Computed values

Crystal; Symmetry; Method; Absorption of a small sphere in water (400 to 700 nm) [μm²/μm³]; Absorption of a small sphere in water (700 to 1350 nm) [μm²/μm³]
CuTaS2; P63/mmc; DFT (r2SCAN); 11; 2.5
Hf2CoNi; Fm-3m; DFT (r2SCAN); 16; 7.2
ZrMoFe₄; F-43m, no. 216; DFT (r2SCAN); 11; 3.4
Mg₂AgZn₆; C2/m, no. 12; DFT (r2SCAN); 8.0; 2.9
V₅Cr₄Pd; P4/mmm, no. 123; DFT (r2SCAN); 7.9; 5.2
CaLaCuAg; F-43m, no. 216; DFT (r2SCAN); 28; 10
Sr₂Pt₃CuSi₄; P-4m2, no. 115; DFT (r2SCAN); 30; 5.2
CrNiSb₂; P-3m1, no. 164; DFT (r2SCAN); 17; 5.6